First-principles data

formula & case & functional & remark & result \\
\hline
polar orthorhombic (Pca21) Hf0.5Zr0.5O2 with La on 6.25% of the cation sites and P on 6.25% of the cation sites & stress-free, one quasi-random Hf14Zr14La2P2O64 cell & r²SCAN+rVV10 & the polar phase is strongly distorted; a more distorted form of the stress-free polar phase is lower & mean polar displacement of the anions from their fluorite sites 0.184 Å \\
Pca2₁ HfO2 with 6.25% Sc on cation sites, compensated by vacancies on 1.56% of O sites & (111) film, biaxial strain ε = 0%, one quasi-random cation arrangement in a Hf30Sc2O63 cell & r²SCAN+rVV10 & - & mean polar displacement of the anions from their fluorite sites 0.272 Å \\
Pca2₁ Hf0.5Zr0.5O2 with 3.12% Sr on cation sites, compensated by vacancies on 1.56% of O sites & (111) film, biaxial strain ε = -1%, one quasi-random cation arrangement in a Zr16Hf15SrO63 cell & r²SCAN+rVV10 & - & mean polar displacement of the anions from their fluorite sites 0.287 Å; mean in-plane stress (positive if tensile) -3.9 GPa \\
Pca2₁ Hf0.5Zr0.5O2 with 3.12% Ba on cation sites, compensated by vacancies on 1.56% of O sites & (111) film, biaxial strain ε = +2%, one quasi-random cation arrangement in a Zr16Hf15BaO63 cell & r²SCAN+rVV10 & - & mean polar displacement of the anions from their fluorite sites 0.267 Å \\